Simulation summary

adsorbate-free Pt (111) facet, surface Pt atom (bonded to 9 Pt, and to O of the adsorbate; level with the adsorbate-free surface's top heavy atom; one of 3 alike) beside intact adsorbed O2, adsorption density 0.94 nm⁻² by r2SCAN+rVV10 -> minimum Pt–Pt bond length 2.69 angstrom, maximum Pt–Pt bond length 3.03 angstrom, r(Pt_surf–O_ads) 2.13 angstrom